Calculations on Li2BaSrB6S12 (space group P1) with GGA-PBE yield an effective mass of electrons of 1.71 m₀.
With GGA-PBEsol, we obtain for Ga replacing Zr in cubic La2Zr2O7 (space group Fd-3m) (substituted fraction x = 1/8) a lattice parameter along the a axis of 10.70 Å, a ⟨d⟩ from the doped site to its 6 NNs of 2.020 Å and a change in average atomic volume of -1.106 %.
Calculations on Mg3ZnCd2Te6 (space group Cm) with GGA-PBEsol yield an average distance d_avg from Cd to the 4 nearest atoms of 2.819 Å and an average distance d_avg from Zn to the 4 nearest atoms of 2.647 Å.
Calculations on ZrVS4 (space group Pc) with GGA-PBEsol yield a formation enthalpy of -1.07 eV/atom.
Calculations on the tetragonal YCo2Ge2 (100) surface (space group I4/mmm) (5.9 Å thick film) with PET-OMat-S (machine-learned potential) yield a surface energy of 1.70 J/m².
Calculations on the (11-20) surface of Al4PBi2Sb (space group P3m1) (8.7 Å film) with PET-OMAD-S (machine-learned potential) yield a surface energy of 0.40 J/m².
Calculations on a sheet of Si3H (with F for the outermost H) with PBE0@PBE yield an IP of 7.23 eV.
Calculations on the (11-20) surface of InAl2N3 (space group P3m1) (8.1 Å film) with r²SCAN yield a surface energy of 1.75 J/m².
With optB86b-vdW, we obtain for α-MoGe2 an electronic DOS in a window of about ±0.4 eV centered on the Fermi energy of 0.144 states/eV per atom.
With GGA-PBE, we obtain for tetragonal Ba6GaBiO2 (space group P4/mmm) an electronic DOS in a window of about ±0.4 eV centered on the Fermi energy of 0.483 states/eV per atom.
Calculations on tetragonal GeC3 (space group P-4m2) with GGA-PBE (remark: doubtful: the cell and its end members may not have kept one structure) yield a ΔE_mix vs. Fd-3m Ge and Fd-3m C of 847.0 meV per atom.
With GGA-PBE, we obtain for monoclinic InGa4PAs4 (space group Cm) a calculated gap between the highest occupied and lowest unoccupied levels of 0.130 eV.
Calculations on a (110) film of Al (about 10 Å thick, with Co for the outermost Al) with DFT-LDA yield a workfunction of 4.65 eV.
Calculations on the (110) surface of TaVC2 (space group P4/mmm) (4.3 Å film) with PW91 yield an electronic DOS in a window of about ±0.2 eV centered on the Fermi energy of 0.485 states/eV per atom.
With GGA-PBEsol, we obtain for TiVFe2 (space group P4/mmm) a magnetization M of 0.16 μ_B/atom.
With GGA-PBE, we obtain for the hexagonal SiPb (10-10) surface (space group P63mc) (11.5 Å thick film) a surface energy of 0.50 J/m².
With DFT-LDA, we obtain for Zn replacing Ag in tetragonal AgAuF4 (space group I4/mcm) (substituted fraction x = 1/4) a lattice parameter along the a axis of 5.445 Å, a c-axis length of 10.43 Å, a ⟨d⟩ from the doped site to its 8 NNs of 2.163 Å and a change in average atomic volume of -4.244 %.
With GGA-PBE, we obtain for C replacing N in B1 HfN (substituted fraction x = 1/16) an electronic DOS in a window of about ±0.4 eV centered on the Fermi energy of 0.283 states/eV per atom.
With GGA-PBE, we obtain for neutral H in an interstitial position in Cu3Au-type MnPt3 (32-atom simulation cell) an electronic DOS in a window of about ±0.4 eV centered on the Fermi energy of 0.748 states/eV per atom, a spin polarization P close to the Fermi level of 27.67 % and a total magnetic moment per cell of 34.05 Bohr magnetons.
Calculations on hexagonal MoVS2Te2 (space group P-6m2) with PBE+D3(BJ) yield a lattice parameter along the a axis of 3.272 Å and a c-axis length of 12.98 Å.
With rev-vdW-DF2, we obtain for a sheet of rhombohedral CdPSe3 (space group R-3) (thickness of 2 layers) an IP of 5.84 eV.
Calculations on the (0001) surface of rhombohedral Sb (space group R-3m) (18.4 Å film) with GGA-PBEsol yield a surface energy of 0.28 J/m².
With HSEsol, we obtain for the (10-10) surface of lonsdaleite (C) (space group P63/mmc) (8.7 Å film, hydrogen-capped) an IP of 3.71 eV.
Calculations on Sb replacing Sn in stannite Cu2ZnSnS4 (substituted fraction x = 1/4) with GGA-PBEsol yield a calculated gap between the highest occupied and lowest unoccupied levels of 0.000 eV.